[RPBE] ZnTaB4 (Pmmm), Zn-site Cd, 1 of 4 replaced: DOS near EF (about ±0.4 eV) = 0.185 states/eV per atom